Calculated properties

Formula & Space group & Case & Theory & Remark & Surface energy [J/m²] \\
\hline
rock-salt lead(II) telluride & #225 & (0 0 1) surface plane, 16.1 Å thick film & GGA-PBEsol & - & 0.2 \\
HgAg2SiTe4 & #121 & (1 0 0) surface plane, 12.6 Å thick film & GGA-PBEsol & - & 0.4 \\
InAl2Sb3 & P3m1 & (11-20) surface, 9.0 Å film & r2SCAN meta-GGA & doubtful: it includes the strain energy of another functional's geometry & 0.5 \\
NiCo2Si6 & #139 & (1 0 0) surface plane, 7.5 Å thick film & PET-MAD-S 1.6 (machine-learned potential) & - & 1.7 \\
HfTi2CN2 & #44 & (0 1 0) surface plane, 4.3 Å thick film & PET-OMat-S (machine-learned potential) & - & 1.4 \\
TiZrS4 & #11 & (0 1 0) surface plane, 5.5 Å thick film & PET-OMat-S (machine-learned potential) & - & 0.6 \\
NiPtGe2 & #31 & (1 0 0) surface plane, 5.4 Å thick film & PET-OMat-S (machine-learned potential) & - & 1.1 \\
Mo2Ti & #69 & (0 1 0) surface plane, 9.1 Å thick film & GGA-PBE & - & 2.4 \\
CsKSiF6 & F-43m & (110) surface, 6.1 Å film & GGA-PBEsol & - & 0.1 \\
Zn5SeTe4 & R3m & (11-20) surface, 6.4 Å film & GGA-PBEsol & - & 0.3 \\
TiNbN2 & I41/amd & (001) surface, 4.3 Å film & optB88-vdW & doubtful: it includes the strain energy of another functional's geometry & 1.6 \\
rock-salt lead(II) selenide & #225 & (1 1 0) surface plane, 8.6 Å thick film & RPBE & doubtful: it includes the strain energy of another functional's geometry & 0.1 \\